Calculated properties

At the hybrid DFT (HSE06) level, C_O in Bi2TeO6 [No. 14] (site 4e at 0.31 0.15 0.01) shows a transition level above valence band (+4/+3) of 2.70 eV, a transition level below conduction band (+4/+3) of 2.22 eV, a transition level above valence band (+1/-2) of 3.16 eV and a transition level below conduction band (+1/-2) of 1.76 eV. At the DFT (r2SCAN) level, the Nb2NiAl3(10-11) surface [No. 194] (terminated by 2 Al over Ni and, on the other side, terminated by Nb over NbAl) shows a mean surface energy of 2.44 J/m² and a mean tensile surface stress averaged over directions of 2.4 N/m. At the r2SCAN with HSE06 band edges level, N_O in Sr2PO3N [No. 62] (site 8d at 0.23 0.53 0.33) shows a unpaired electrons (charge +1) of 0.00, a unpaired electrons (charge 0) of 1 and a unpaired electrons (charge -1) of 0.00. According to r2SCAN+rVV10 with HSE06 band edges, Ca_i in SrCaSe2 [No. 129] (in the growth that favours it most) (remark: further charges may be stable) has a formation energy with Fermi level at valence band top (charge +2) of -1.90 eV and a formation energy with Fermi level at valence band top (charge +1) of 1.03 eV. At the DFT (r2SCAN) level, the Sm2(CN2)3(010) surface [No. 12] (terminated by Sm2(CN2)3 over Sm2(CN2)3) (remark: 4f levels left out) shows a filled surface states above valence top of 0.36 eV, an empty surface states below conduction bottom of 0.13 eV and a tensile surface stress averaged over directions of 0.0 N/m. According to PBE0, W on Hf's site next to a vacancy of Hf in HfZrO4 [Pc] (an ordered alloy) (remark: some electrons of W_Hf–v_Hf(-7) may be the host's own; W_Hf–v_Hf(-7) may not be converged; W_Hf–v_Hf can rearrange into a lower defect; some electrons of W_Hf(-3) may be the host's own; v_Hf can rearrange into a lower defect; a level of W_Hf–v_Hf may be missing) has a binding energy (positive if they attract) (W_Hf(-3) + v_Hf(-4) → W_Hf–v_Hf(-7)) of -1.04 eV. According to DFT (r2SCAN), the Nd5Ga3(001) surface [No. 140] (terminated by half a plane of Ga over 2 Nd) has a tensile surface stress averaged over directions of 0.2 N/m. According to DFT (r2SCAN), the Zn2Si2SbAs3(11-1) surface [No. 5] (terminated by ZnAs over SiAs and, on the other side, terminated by ZnSiSbAs over SiAs) has a mean surface energy of 0.72 J/m², an empty surface states below conduction bottom of 0.55 eV and a mean tensile surface stress averaged over directions of 0.8 N/m. At the r2SCAN with HSE06 band edges level, Vac_O in weberite-type La3TaO7 (site 16h at 0.12 0.32 0.53, in the growth that favours it most) (remark: further charges may be stable; By its imaginary polar vibration the perfect crystal would distort at 0 K, and these numbers are for the undistorted form) shows a formation energy with Fermi level at valence band top (charge +2) of -6.83 eV, a formation energy with Fermi level at valence band top (charge +1) of -2.70 eV, a formation energy with Fermi level at valence band top (charge 0) of 1.73 eV and a formation energy with Fermi level at valence band top (charge -1) of 6.09 eV. According to DFT (r2SCAN), the CsUVO6(001) surface [No. 14] (terminated by O over O and U) has an outer atoms move out from slab middle (O) of -0.09 Å. According to hybrid DFT (HSE06), Mn3CrO8 [R-3m] has a calculated layer band gap of 2.27 eV. According to r2SCAN+rVV10, the NaCl-type mercury(II) telluride(210) surface (terminated by HgTe over HgTe) has an outer atoms move out from slab middle (Te) of 0.06 Å and an outer atoms move out from slab middle (Hg) of -0.24 Å. According to DFT (r2SCAN), the Mo5Al22(110) surface [No. 43] (terminated by Mo (out of MoAl) over 2 Al (out of 5 Al), 2 Al (out of MoAl3), Mo (out of MoAl3), 3 Al, half a plane of Al and 2 Mo) has a work function of 4.2 eV. At the DFT (r2SCAN) level, the (Na_Zn–Vac_Zn) defect complex in zinc-blende ZnS (remark: Na_Zn–v_Zn can rearrange into a lower defect) shows a metastable transition level above valence band (-1/-2) of 1.19 eV and a metastable transition level above valence band (-2/-3) of 1.39 eV. At the DFT (r2SCAN) level, the LiNdTi2O6(010) surface [No. 26] (terminated by 2 O over O and Li, from the bulk band edges) (remark: 4f levels left out) shows an electron affinity of 3.5 eV. According to hybrid DFT (HSE06), Tl vacancy in TlTaS3 [Pnma] (remark: further charges may be stable) has a transition level above valence band (0/-1) of 0.00 eV and a transition level below conduction band (0/-1) of 1.09 eV.